Simulation summary

hexagonal ZnTe [P6₄22, hexagonal], (101̄0) in-plane biaxial strain of -3%
functional: r2SCAN
computed Eg^dir: 0.915 eV
experimental value: unstrained ZnTe (sphalerite, F-43m): band gap 2.25 eV (at Γ)